Simulation summary

PBE gives Ti2P2As3I3 (Cm) a density of states within about 0.2 eV of the Fermi level of 0.404 states/eV per atom.
PBEsol gives KYSn2O6 (Fm-3m) a formation energy of -2.0 eV/atom.
PW91 predicts that Mn2PI (P-6m2) (remark: not the ground state) has a volume of 21 Å³/atom.
r²SCAN gives Mn3PtNi2Sb3 (P3m1) (-3% biaxial strain in the (0001) plane) a density of states within about 0.2 eV of the Fermi level of 0.233 states/eV per atom, a spin polarisation near the Fermi level of 59.81 % and a largest spin moment on one atom of 3.948 μB.
PBEsol predicts that ordered Hf0.75Ti0.25N (Pm-3m) has a bulk modulus of 292 GPa.
PBEsol gives RuCo3 (C2/m) a theoretical band gap of 0.0 eV.
PBE+D3(BJ) predicts that NbReS2Se2 (Cm) (remark: doubtful) has a mean electron effective mass of 0.59 m_e.
MACE-MPA-0 (machine-learned potential) predicts that Pb2SnSe4 (Ama2) has a shear modulus (Hill average) of 9.84 GPa, a Young's modulus (Hill average) of 25.83 GPa, a Poisson's ratio (Hill average) of 0.313, a longitudinal speed of sound in a polycrystal of 2.360 km/s, a transverse speed of sound in a polycrystal of 1.232 km/s and an elastic Debye temperature of 130.5 K.